Calculations on AlInTi<sub>2</sub> [P4/mmm, no. 123] (-0.8% biaxial strain in the (100) plane) with DFT-PBEsol yield a density of states within about 0.2 eV of the Fermi level of 0.846 states/eV per atom, a mean Fermi velocity of 3.041 10⁵ m/s, an energy relative to the unstrained cell of 1.619 meV/atom and a mean in-plane stress, positive in tension of -1.845 GPa.
Calculations on Zn<sub>7</sub>S<sub>5</sub>SeTe [R3m, no. 160] with DFT-r2SCAN yield a formation energy of -0.9 eV per atom.
Calculations on CuLi<sub>7</sub> [C2/m, no. 12] with DFT-HSE06 (remark: doubtful: it includes the strain energy of another functional's geometry) yield an energy relative to the Cmmm structure of -4.34 meV/atom.
Calculations on AlCsSe<sub>2</sub>O<sub>8</sub> [P-3m1, no. 164] (at 8 GPa) with RS-DDH yield a theoretical band gap of 7.1 eV.